Computed values

[PBEsol] Co3RuSc4 (space group P4/mmm): cell volume per atom = 14.9 A^3/atom